Simulation summary

Calculations on a neutral Pd monovacancy (V_Pd) (site 1 of 3) in As₃Ca₂CuPd₄ [P4̄m2, no. 115] (periodic cell with 30 atoms) with HSE06 hybrid DFT yield an electronic DOS in a window of about ±0.4 eV centered on the Fermi energy of 0.387 states/eV per atom.

Calculations on Pt substituting for Au in NiAu2 [I4/mmm] (1 in 18) with N12 (remark: doubtful: it includes the strain energy of another functional's geometry) yield a substitution energy E_sub of 0.10 eV.

With r2SCAN meta-GGA, we obtain for AuPt(101̄0) surface [P6₃/mmc, no. 194] (7.3 Å thick film) a surface energy σ of 1.16 J/m².

Calculations on a Bi atom occupying a Ca lattice site (Bi_Ca) in CaF₄Pd [I4/mcm, no. 140] (1 out of 4) with WC (remark: doubtful: it includes the strain energy of another functional's geometry) yield a substitution energy E_sub of 5.43 eV.

Calculations on Pd₄RhY₅(110) surface [P4/mmm, no. 123] (7.3 Å thick film) with r2SCAN meta-GGA yield a WF of 3.40 eV.

With PBEsol+D3(BJ), we obtain for HgSe [Pmn21] (remark: doubtful: it includes the strain energy of another functional's geometry) an E_f of -0.05 eV atom⁻¹. In experiments on HgSe (F-43m), the formation enthalpy is -43.3 kJ/mol.

Calculations on AgAsGa₂Se₂ [I4̄m2, no. 119] with DFT (PBEsol) yield a compression modulus of 62 GPa.

With HSE06 hybrid DFT, we obtain for Sr4Ni2AgAuAl8 [Cm] an electronic DOS in a window of about ±0.4 eV centered on the Fermi energy of 0.362 states/eV per atom.

Calculations on CGe₃ [Pmmn, no. 59] with MACE-MPA-0 (machine-learned potential) (remark: doubtful: it relaxed to a cell whose proportions differ from the given one's by over 8%) yield a compression modulus of 121 GPa.

With r2SCAN-L, we obtain for a neutral C vacancy (site 1 of 2) in TaNb2CN2 [P3m1] (48-atom cell, from the pure elements) (remark: doubtful: it includes the strain energy of another functional's geometry) a formation energy E_f of 1.69 eV.

Calculations on Sn3Cu2Ag [R-3c] with AM05 yield an electronic DOS in a window of about ±0.4 eV centered on the Fermi energy of 0.358 states/eV per atom.

With r2SCAN meta-GGA, we obtain for AgCoSb₂ [P3̄m1, no. 164] a volume of 20.1 A^3/atom.

With r2SCAN meta-GGA, we obtain for a N atom occupying a S lattice site (N_S) in MnNi₃S₄ [P4̄3m, no. 215] (1 out of 16) a unit-cell parameter a of 5.075 Å, an average distance from the dopant site to its 4 nearest neighbors of 1.858 Å and a per-atom volume change ΔV/V0 of -1.917 %.

Calculations on AlFeMn₂ [P4mm, no. 99] with r2SCAN meta-GGA (remark: doubtful) yield an electronic DOS in a window of about ±0.4 eV centered on the Fermi energy of 0.730 states/eV per atom, a spin polarisation of the electronic states near the Fermi level of -40.08 % and a largest atomic spin magnetic moment of 3.800 μB.

Calculations on φ-AgIn₂ [I4/mcm, no. 140] with r2SCAN meta-GGA (remark: doubtful: the k-mesh, or the interpolation on it, may be too coarse) yield a unit-cell parameter a of 6.828 Å and a c of 5.786 Å. Experimentally, it has a = 6.87, c = 5.6 Å (γ, CuAl2 type (C16)).

Calculations on a Zn atom occupying a Ga lattice site (Zn_Ga) (5-fold site) in Cu₄Ga₃La₂Sn [C222, no. 21] (1 out of 9) with N12 yield an electronic DOS in a window of about ±0.4 eV centered on the Fermi energy of 0.577 states/eV per atom.